When V_Se[0] (next to 3 Mg and 1 Mn) in orthorhombic BaMg2MnSe4 (Cmcm) (32 atoms per supercell, pure elements as reference) is calculated with r2SCAN, the energy of formation is 3.54 eV. We ran r2SCAN on V_Cu[0] in triclinic Y3CuAl3 (P-1) (28 atoms per supercell, pure elements as reference) and found that its energy of formation is 1.86 eV. When a neutral F interstitial in Sr3CaF8 (I4/mmm) (48-atom cell, from the pure elements) is calculated with SevenNet-0 (machine-learned potential), the energy of formation is -0.75 eV. We ran PBEsol on V_Rh[0] (next to 8 Rh and 4 Ti) in tetragonal TiRh5Zn2 (I4/mmm) (32 atoms per supercell, pure elements as reference) and found that its energy of formation is 3.03 eV. We ran PBEsol on V_Au[0] in tetragonal BaAuIn2Ge (I4mm) (25 atoms per supercell, pure elements as reference) and found that its energy of formation is 1.47 eV. We ran LDA on a neutral Zn vacancy in ZrZn3 (Pm-3m) (32-atom cell, Zr-rich) (remark: doubtful: it includes the strain energy of another functional's geometry) and found that its energy of formation is 1.43 eV. When As_Al[0] (site 2 of 3) in tetragonal Al6PAs5 (P-4m2) (48 atoms per supercell, pure elements as reference) is calculated with r2SCAN, the energy of formation is 2.73 eV. We ran PBEsol on V_O[0] (site 6 of 6) in monoclinic MgCdZn4O6 (Pm) (24 atoms per supercell, pure elements as reference) and found that its energy of formation is 3.16 eV. When Te_Pd[0] (site 1 of 2) in monoclinic Pd3AuTe8 (C2/m) (36 atoms per supercell, pure elements as reference) is calculated with MACE-MPA-0 (machine-learned potential), the energy of formation is 1.28 eV. When a neutral Ni vacancy (site 2 of 7) in CoNi14Cu (Amm2) (48-atom cell, from the pure elements) is calculated with r2SCAN, the energy of formation is 1.49 eV. We ran HSE06 on Ga_Pt[0] (site 3 of 4) in tetragonal Hf2Pt9Ga (P4/mmm) (24 atoms per supercell, pure elements as reference) (remark: doubtful: it includes the strain energy of another functional's geometry) and found that its energy of formation is 1.25 eV. We ran r²SCAN+SOC on V_Sc[0] (13-fold site) in tetragonal Sc3Rh2Ag (P4/mmm) (24 atoms per supercell, pure elements as reference) (remark: doubtful) and found that its energy of formation is 2.59 eV.